First-principles data

Compound & Space group & Case & Functional & γ$_{surf}$ [J/m2] \\
\hline
tetragonal Sc$_{5}$SiTe$_{4}$ & I4/m & (100)-oriented surface, 18.2 Å film & PET-OMat-S (machine-learned potential) & 0.70 \\